Simulation summary

| Formula | Symmetry | System | Method | Remark | a_iso(⁷³Ge) [MHz] | b(⁷³Ge) (hyperfine tensor with A∥ = a + 2b) [MHz] |
|---|---|---|---|---|---|---|
| diamond-cubic Ge | Fd-3m | Si on Ge's site next to interstitial H, at the measured lattice, charge 0, spin 1/2, about C3v symmetry, nucleus: Ge with 4 Ge at 2.44 to 2.45 Å, 7.66 Å from the atom with the most spin, mean of 3 alike | HSE06 | this charge is never the stable one; probably depends on the cell's size; the isotropic part lacks core polarization | -7.39 | -0.18 |
| wurtzite aluminium nitride | #186 | Ge-for-Al substitution adjacent to a Ti-for-Al substitution, charge +1, spin 1/2, about Cs symmetry, nucleus: Ge with 4 N at 1.86 to 1.89 Å, part of the defect, 3.24 Å from the atom with the most spin | r2SCAN on HSE06 geometries | the isotropic part lacks core polarization | -31.4 | -0.92 |